Simulation summary

According to r2SCAN, GaSb (space group F-43m) (in biaxial tension in (111), equal strains in the plane, free along its normal) (remark: not checked against measurements) has an ideal biaxial strength (first peak of the true stress) of 9.37 GPa, an engineering biaxial strain at the peak stress of 20 % and a ratio of the ideal strength to the biaxial modulus of 0.075.